First-principles data

Compound	Space group	Functional	Remark	Formation energy [eV/atom]
CrNiO3	R-3, #148	MS1	-	-1.69
ordered In0.5Ga0.5Sb	Pmm2, #25	HSE06	doubtful: it includes the strain energy of another functional's geometry	0.04
TiRhPdCu	Pmmm, #47	PBEsol	-	-0.57
Cu2SiO3	Imm2, #44	PBEsol	-	-1.35